DFT results

PET-MAD-S 1.6 (machine-learned potential) gives Ti5Ru3 in P4/mmm a shear modulus (Hill average) of 78.95 GPa, a Young's modulus (Hill average) of 198.9 GPa, an elastic constant C11 of 287.4 GPa, an elastic constant C12 of 57.08 GPa, an elastic constant C13 of 78.58 GPa and an elastic constant C33 of 238.0 GPa.
DFT-LDA gives the Ru3Ir(0001) surface in P63/mmc, hexagonal (8.6 Å film) a calculated band gap of 0.00 eV.
r²SCAN gives LaRhSn2 in Cmcm, orthorhombic a density of states within about 0.2 eV of the Fermi level of 0.447 states/eV per atom.
rev-vdW-DF2 predicts that a Cd dopant on a Zn site in Zn2Al7 in P-31m, trigonal (1 in 6) (remark: doubtful) has a density of states within about 0.4 eV of the Fermi level of 0.336 states/eV per atom.
GGA-PBEsol gives Al substituting for Co in TiCoNi2 in P4/mmm (1 in 8) a density of states within about 0.4 eV of the Fermi level of 0.733 states/eV per atom, a spin polarisation near the Fermi level of -12.22 %, a net spin moment of the cell of 1.485 μB and a largest spin moment on one atom of 0.294 μB.
r²SCAN predicts that AgCu7 in P2/m, monoclinic has a density of states within about 0.4 eV of the Fermi level of 0.281 states/eV per atom.
GGA-PBEsol gives Na2Li2TaNb3Te8 in Cm, monoclinic a formation energy of -0.64 eV/atom.
GGA-PBEsol gives Mg4Rh5Zn in P4/mmm, tetragonal a bulk modulus of 137 GPa.
GGA-PBEsol gives a (110) slab of YAuCuIn (about 10 Å thick, with Ag for the outermost Au) a mean distance to the nearest neighbour of 2.788 Å, a height between the outermost atoms of 8.218 Å and a distance from a replaced site to the nearest atom of the rest of the film of 2.738 Å.
PET-OMAD-S (machine-learned potential) predicts that Ga substituting for Pb (site 4 of 4) in Pb4Sn2S3Se3 in P1 (1 in 8) has a substitution energy of 0.64 eV.
PET-OMAD-S (machine-learned potential) gives a Zn dopant on an In site in CuAu-type CuInS2 (1 in 8) a substitution energy of -0.24 eV.
GGA-PBEsol gives the (110) surface of SrScCuTe3 in Cmcm (4.0 Å film) an ionization energy of 4.68 eV.